The etch step H(g) → H (on its neighbour O), with none of the surface's bonds parted, though O-Si is stretched to 2.3 Å (the first reaction of H• near the Si-O back bond of (*O)2(*S)SiF; S in place of one of the site's O neighbours) on hydroxylated low-cristobalite SiO2(101) with 4.9 non-geminal silanols per nm² (A = 1.63 nm² per surface cell) was studied in ωB97M-V//r2SCAN+rVV10 (remark: not checked against measurements), where its initial-state adsorption energy E_ads (negative values indicate binding) equals 0.04 eV and its energy change from the separated reactants to the product equals 0.89 eV.